{"compound": "Ce2SbON", "space_group": "I-4m2", "method": "r2SCAN", "electron effective mass m* [m0]": 28.00}